Cu2Ga2SeTe3 (C2) by r2SCAN+rVV10 -> mean phonon frequency (Cu) 128 cm-1, mean phonon frequency (Ga) 165 cm-1, mean phonon frequency (Te) 122 cm-1, mean phonon frequency (Se) 158 cm-1
PdGeSe3 (C2/m) by r2SCAN+rVV10 -> mean phonon frequency (Pd) 148 cm-1, mean phonon frequency (Ge) 200 cm-1, mean phonon frequency (Se) 157 cm-1
YPS4 (P-1) by r2SCAN+rVV10 -> mean phonon frequency (Y) 140 cm-1, mean phonon frequency (P) 411 cm-1, mean phonon frequency (S) 251 cm-1
C6FeN6Sn2 (P-3) by r2SCAN+rVV10 -> mean phonon frequency (Fe) 360 cm-1, mean phonon frequency (Sn) 110 cm-1, mean phonon frequency (C) 744 cm-1, mean phonon frequency (N) 552 cm-1